Computed values

Compound	Space group	Theory	Basal-plane resistivity due to electron-phonon scattering at 300 K [μΩ cm]	c-axis resistivity due to electron-phonon scattering at 300 K [μΩ cm]	Electron-phonon coupling constant λ	Electronic mean free path at T = 300 K [nm]
niobium aluminum carbide Nb3AlC2	P63/mmc, No. 194	DFT (PBEsol)	36.90	71.26	0.398	6.320